DFT results

Calculations on an In atom (neighbours O at 2.10, 2.11, 2.12, 2.14 and 2.35 Å; nearest metal Zn at 2.99 Å; 4.77 Å from the defect) at an O vacancy (charge +1; the missing O was bonded to 2 In and 1 Ga; nearest metals Ga at 1.8 Å, In at 2.4 Å, In at 3.0 Å, Zn at 3.1 Å and In at 3.4 Å) in InGaZnO₄ (amorphous, low density, 5.53 g/cm³) with HSE06 on r2SCAN geometries (remark: not checked against measurements; a learned potential made the glass; it may ionize in a larger cell; this method's Ga and In couplings were 30 to 70% too small in two measured radicals; the isotropic part lacks core polarization; this form is never the stable one in HSE06) yield a ¹¹⁵In hyperfine tensor average (Axx + Ayy + Azz)/3 of 118 MHz, a ¹¹⁵In A-tensor principal value (smallest by absolute value) of 116 MHz, a ¹¹⁵In HFCC (intermediate-magnitude principal component) of 116 MHz and a principal value of A(¹¹⁵In) with the largest magnitude of 122 MHz.